Simulation summary

| compound | symmetry | system | method | remark | result |
|---|---|---|---|---|---|
| costibite (cobalt antimony sulfide) | - | structure optimized with r2SCAN, axes chosen so that c > b > a | r2SCAN + spin-orbit coupling + Boltzmann transport with a constant relaxation time | the same calculation in r2SCAN missed its lab check on Hall coefficients for a constant mean free path; its Fermi surface is small, so slight doping could change this greatly; it has a gap, or nearly one, in some functional, so may be no metal; a component's sign depends on the scattering that is assumed | ordinary weak-field Hall coefficient at 295 K (negative if electron-like) (field along a) 135 ×10⁻¹⁰ m³/C; ordinary weak-field Hall coefficient at 295 K (negative if electron-like) (field along b) 401 ×10⁻¹⁰ m³/C; ordinary weak-field Hall coefficient at 295 K (negative if electron-like) (field along c) 326 ×10⁻¹⁰ m³/C; ordinary weak-field Hall coefficient at 295 K (negative if electron-like) (averaged over directions) 287 ×10⁻¹⁰ m³/C |
| hexagonal Ca-Zn compound CaZn$_2$ | P6$_3$/mmc | r2SCAN-optimized geometry | LAK + Boltzmann transport with a constant relaxation time | the same calculation in r2SCAN missed its lab check on Hall coefficients for a constant mean free path | ordinary weak-field Hall coefficient at 295 K (negative if electron-like) (field along a) 1.09 ×10⁻¹⁰ m³/C; ordinary weak-field Hall coefficient at 295 K (negative if electron-like) (field along c) 2.07 ×10⁻¹⁰ m³/C; ordinary weak-field Hall coefficient at 295 K (negative if electron-like) (averaged over directions) 1.42 ×10⁻¹⁰ m³/C |
| LaRu2Si2 | I4/mmm | r2SCAN structure | LAK + Boltzmann transport with a constant relaxation time | the same calculation in r2SCAN missed its lab check on Hall coefficients for a constant mean free path; so anisotropic that a polycrystal's value can lie far from the mean | ordinary weak-field Hall coefficient at 295 K (negative if electron-like) (field along a) 3.84 ×10⁻¹⁰ m³/C; ordinary weak-field Hall coefficient at 295 K (negative if electron-like) (field along c) 4.61 ×10⁻¹⁰ m³/C; ordinary weak-field Hall coefficient at 295 K (negative if electron-like) (averaged over directions) 4.09 ×10⁻¹⁰ m³/C |
| orthorhombic Ba-Au-In compound BaAu$_2$In$_2$ | Pnma | geometry optimized at the r²SCAN level, axis convention b < a < c | LAK + Boltzmann transport with a constant mean free path | the same calculation in r2SCAN missed its lab check; so anisotropic that a polycrystal's value can lie far from the mean | ordinary weak-field Hall coefficient at 295 K (negative if electron-like) (field along a) 1.25 ×10⁻¹⁰ m³/C; ordinary weak-field Hall coefficient at 295 K (negative if electron-like) (field along b) 6.82 ×10⁻¹⁰ m³/C; ordinary weak-field Hall coefficient at 295 K (negative if electron-like) (field along c) 1.35 ×10⁻¹⁰ m³/C; ordinary weak-field Hall coefficient at 295 K (negative if electron-like) (averaged over directions) 3.14 ×10⁻¹⁰ m³/C |
| hexagonal SrNi$_3$Ge$_2$ (strontium nickel germanide) | P6$_3$/mmc | r2SCAN-optimized geometry | LAK + Boltzmann transport with a constant relaxation time | the same calculation in r2SCAN missed its lab check on Hall coefficients for a constant mean free path; so anisotropic that a polycrystal's value can lie far from the mean | ordinary weak-field Hall coefficient at 295 K (negative if electron-like) (field along a) 2.37 ×10⁻¹⁰ m³/C; ordinary weak-field Hall coefficient at 295 K (negative if electron-like) (field along c) 1.28 ×10⁻¹⁰ m³/C; ordinary weak-field Hall coefficient at 295 K (negative if electron-like) (averaged over directions) 2.01 ×10⁻¹⁰ m³/C |
| cubic Au-Bi compound Au$_2$Bi | Fd$\bar{3}$m | r2SCAN-optimized geometry | r2SCAN + spin-orbit coupling + Boltzmann transport with a constant relaxation time | the same calculation in r2SCAN missed its lab check on Hall coefficients for a constant mean free path | ordinary weak-field Hall coefficient at 295 K (negative if electron-like) 4.42 ×10⁻¹⁰ m³/C |
| C15 LaRh2 | Fd-3m | r2SCAN structure | PBEsol + Boltzmann transport with a constant mean free path | the same calculation in r2SCAN missed its lab check | ordinary weak-field Hall coefficient at 295 K (negative if electron-like) 2.29 ×10⁻¹⁰ m³/C |
| B2 MgAu | Pm$\bar{3}$m | r2SCAN-optimized geometry | r2SCAN + Boltzmann transport with a constant relaxation time | this method missed its lab check on Hall coefficients for a constant mean free path | ordinary weak-field Hall coefficient at 295 K (negative if electron-like) -0.591 ×10⁻¹⁰ m³/C |